Task: estimate the rev-vdW-DF2 result for Ga2PSe (#164).
Answer: heat of formation -0.46 eV/atom

Q: What does r2SCAN+rVV10 give for TeO2 (P212121)?
A: The bulk elastic modulus is 46 GPa.
As measured, TeO2 (tetragonal, P41212) has a bulk modulus of 44.45 GPa (293 K, isothermal, Hill average from single-crystal constants, ultrasonic pulse).

Task: estimate the r2SCAN+rVV10 result for Sc2VO8As (#119).
Answer: calculated bandgap energy 3.55 eV

Q: What does r2SCAN give for Be13Mg (#226)?
A: The volume per atom is 9.2 Å³/atom.